First-principles data

6-cation-layer unsupported (001) slab of anatase TiO2 (space group I41/amd), 2×2 lateral supercell (A = 57 Å²), top and bottom surfaces each carrying 3 H2O; one-shot HSE06 on r2SCAN+rVV10 orbitals and geometries (remark: not checked against measurements; these methods wrongly put other TiO2 phases below rutile); total energy minus the energies of bulk rutile (P42/mnm) and isolated H2O at 0 K -26.5 meV per cation; bulk transformation energy from rutile (P42/mnm) to the polymorph from which the slab was cut -90.5 meV per cation